DFT results

With LAK on r2SCAN geometries, we obtain for an O atom (bonded to 2 In and 2 Zn; 2.72 Å from the defect) at an O vacancy holding one H (charge -1; as H on metal; the missing O was bonded to 4 In; nearest metals In at 1.9 Å, In at 2.0 Å, In at 2.3 Å, In at 2.3 Å and Ga at 3.5 Å) in amorphous 3:1:2 indium-gallium-zinc oxide (remark: such values missed their lab check; a learned potential made the glass; metals trap two of the electrons, and in HSE06 such forms are almost never as stable as charge +1) a nuclear quadrupole coupling constant C_Q of ¹⁷O of -2.82 MHz.

With r2SCAN, we obtain for an O atom (neighbours In at 2.03 Å (which has 5 O), In at 2.07 Å (5 O), In at 2.10 Å (6 O); 2.58 Å from the defect) at an O vacancy holding one H (charge +1; as H on metal; the missing O was bonded to 1 In and 3 Zn; nearest metals Zn at 1.9 Å, Zn at 2.3 Å, In at 2.6 Å, Zn at 2.9 Å and Ga at 3.2 Å) in a-InGaZnO4 (cooling rate 270 K/ps) (remark: such values missed their lab check; a learned potential made the glass; includes a lasting rearrangement of the glass) a nuclear quadrupole coupling constant C_Q of ¹⁷O of 5.12 MHz and an electric-field-gradient (EFG) asymmetry η of 0.31.

Calculations on an O atom (bonded to 4 Zn; 3.90 Å from the defect) at interstitial H (charge -1; as H on metal; nearest metals Zn at 1.7 Å, Zn at 1.9 Å, Ga at 2.4 Å, Ga at 3.2 Å and Zn at 3.3 Å) in amorphous Ga-Zn oxide (Ga:Zn = 1:1) with r2SCAN (remark: such values missed their lab check; a learned potential made the glass; usually not the lowest form at this charge) yield a nuclear quadrupole coupling constant C_Q of ¹⁷O of 1.41 MHz and an electric-field-gradient (EFG) asymmetry η of 0.70.

Calculations on an O atom (bonded to 1 In and 2 Ga; to 2 In and 2 Ga without the defect; 2.99 Å from the defect) at interstitial H (charge -1; as a hydroxyl; nearest metals Ga at 2.4 Å, Ga at 2.5 Å, Ga at 2.5 Å, Ga at 2.8 Å and In at 2.9 Å) in indium gallium oxide (amorphous, 1 In per 1 Ga) with LAK on r2SCAN geometries (remark: such values missed their lab check; a learned potential made the glass; it may ionize in a larger cell; metals trap two of the electrons, and in HSE06 such forms are almost never as stable as charge +1; includes a lasting rearrangement of the glass) yield a nuclear quadrupole coupling constant C_Q of ¹⁷O of 4.38 MHz.

With r2SCAN, we obtain for an O atom (bonded to 1 In, 1 Ga and 2 Zn; 3.77 Å from the defect) at interstitial H (charge -1; as a hydroxyl; nearest metals Zn at 2.4 Å, Ga at 2.5 Å, Zn at 2.6 Å, Ga at 2.7 Å and Zn at 2.7 Å) in amorphous 1:2:1 indium-gallium-zinc oxide (remark: such values missed their lab check; a learned potential made the glass; it may ionize in a larger cell; metals trap two of the electrons, and in HSE06 such forms are almost never as stable as charge +1) a nuclear quadrupole coupling constant C_Q of ¹⁷O of -2.24 MHz and an electric-field-gradient (EFG) asymmetry η of 0.71.

Calculations on an O atom (bonded to 3 In and 1 Zn; 3.55 Å from the defect) at an O vacancy holding two H (charge +2; as one H on metal and a hydroxyl; the missing O was bonded to 2 In and 2 Ga; nearest metals Ga at 1.8 Å, Ga at 2.2 Å, In at 2.4 Å, In at 2.5 Å and Zn at 3.5 Å) in amorphous 4:2:3 indium-gallium-zinc oxide with r2SCAN (remark: such values missed their lab check; a learned potential made the glass) yield a nuclear quadrupole coupling constant C_Q of ¹⁷O of -1.45 MHz and an electric-field-gradient (EFG) asymmetry η of 0.60.

Calculations on an O atom (bonded to 3 In and 1 Zn; 2.94 Å from the defect) at interstitial H (charge +1; as a hydroxyl; nearest metals In at 2.6 Å, Ga at 2.6 Å, In at 2.7 Å, Ga at 2.8 Å and In at 2.8 Å) in amorphous 2:1:1 indium-gallium-zinc oxide with r2SCAN (remark: such values missed their lab check; a learned potential made the glass; the sign means little, as η is near 1) yield a nuclear quadrupole coupling constant C_Q of ¹⁷O of 1.55 MHz and an electric-field-gradient (EFG) asymmetry η of 0.96.

With LAK on r2SCAN geometries, we obtain for an O atom (bonded to 4 In; to 3 In without the defect; 3.62 Å from the defect) at interstitial H (charge -1; as a hydroxyl; nearest metals In at 2.6 Å, Ga at 2.6 Å, Ga at 2.8 Å, In at 2.8 Å and In at 3.1 Å) in amorphous 10:1:1 indium-gallium-zinc oxide (remark: such values missed their lab check; a learned potential made the glass; it may ionize in a larger cell; metals trap two of the electrons, and in HSE06 such forms are almost never as stable as charge +1; includes a lasting rearrangement of the glass) a nuclear quadrupole coupling constant C_Q of ¹⁷O of -3.10 MHz.